DFT results

Formula; Space group; System; Functional; Resistivity–mean free path product for transport along a, constant-λ approximation [×10⁻¹⁶ Ω m²]; ρ₀λ product along c (constant mean free path approximation) [×10⁻¹⁶ Ω m²]; Constant-mean-free-path ρλ (harmonic mean over the three principal axes) [×10⁻¹⁶ Ω m²]
intermetallic YNi3Ga2; P6/mmm, hexagonal; at the r2SCAN equilibrium geometry; hybrid DFT (HSE06); 40.6; 6.69; 15.1